Computed values

formula & case & functional & remark & ¹⁷O quadrupole coupling C_Q (eQV_zz/h) [MHz] \\
\hline
amorphous In-Zn-O with In:Zn = 1:3 & O atom (bonded to 1 In and 3 Zn; 2.73 Å from the defect) at interstitial H (charge -1; as H on metal; nearest metals Zn at 1.5 Å, Zn at 1.8 Å, Zn at 2.1 Å, Zn at 2.7 Å and Zn at 3.1 Å) & HSE06 on r2SCAN geometries & such values missed their lab check; a learned potential made the glass; usually not the lowest form at this charge & -1.83 \\
In-Ga-Zn oxide (amorphous, 2:3:1 metal atomic ratio) & O atom (bonded to 3 In and 1 Ga; 2.84 Å from the defect) at an O vacancy (charge +2; the missing O was bonded to 2 In, 1 Ga and 1 Zn; nearest metals In at 2.1 Å, Ga at 2.2 Å, In at 2.3 Å, Zn at 2.6 Å and In at 3.2 Å) & LAK on r2SCAN geometries & such values missed their lab check; a learned potential made the glass & 2.58 \\
amorphous In-Ga-O with In:Ga = 2:1 & O atom (bonded to 2 In and 1 Ga at 1.84 to 2.06 Å), defect-free, quenched sample 6 & LAK on r2SCAN geometries & such values missed their lab check; a learned potential made the glass & 4.55 \\
In-Ga-Zn oxide (amorphous, 3:2:1 metal atomic ratio) & O atom (bonded to 1 In, 2 Ga and 1 Zn at 1.99 to 2.09 Å), defect-free, quenched sample 8 & LAK on r2SCAN geometries & such values missed their lab check; a learned potential made the glass & -2.07 \\
amorphous Ga-Zn-O with Ga:Zn = 1:1 & O atom (bonded to 1 Ga and 2 Zn; 2.93 Å from the defect) at an O vacancy holding one H (charge -1; as H on metal; the missing O was bonded to 2 Ga and 1 Zn; nearest metals Zn at 1.7 Å, Ga at 1.9 Å, Zn at 2.5 Å, Zn at 3.0 Å and Ga at 3.1 Å) & LAK on r2SCAN geometries & such values missed their lab check; a learned potential made the glass; metals trap two of the electrons; includes a lasting rearrangement of the glass; the sign means little, as η is near 1 & -3.92 \\
In-Ga-Zn oxide (amorphous, 1:3:2 metal atomic ratio) & O atom (bonded to 1 In, 2 Ga and 1 Zn; to 1 In, 1 Ga and 1 Zn without the defect; 2.48 Å from the defect) at an O vacancy holding one H (charge -1; as H on metal; the missing O was bonded to 2 Ga and 1 Zn; nearest metals Ga at 1.5 Å, Ga at 1.6 Å, Zn at 2.0 Å, Ga at 3.5 Å and Zn at 3.5 Å) & HSE06 on r2SCAN geometries & such values missed their lab check; a learned potential made the glass; metals trap two of the electrons, and in HSE06 such forms are almost never as stable as charge +1 & 2.29 \\
amorphous In-Ga-Zn oxide (In:Ga:Zn = 10:1:1) & O atom (bonded to 3 In; 2.96 Å from the defect) at an O vacancy holding one H (charge -1; as H on metal; the missing O was bonded to 4 In; nearest metals In at 2.0 Å, In at 2.0 Å, In at 2.5 Å, In at 2.5 Å and Zn at 3.4 Å) & HSE06 on r2SCAN geometries & such values missed their lab check; a learned potential made the glass; it may ionize in a larger cell; metals trap two of the electrons, and in HSE06 such forms are almost never as stable as charge +1 & 6.17 \\
amorphous In-Zn-O with In:Zn = 1:5 & O atom (bonded to 3 Zn; to 4 Zn without the defect; 3.20 Å from the defect) at an O vacancy holding one H (charge +1; as H on metal; the missing O was bonded to 4 Zn; nearest metals Zn at 1.9 Å, Zn at 2.0 Å, Zn at 2.1 Å, Zn at 2.1 Å and Zn at 3.5 Å) & LAK on r2SCAN geometries & such values missed their lab check; a learned potential made the glass & 4.18 \\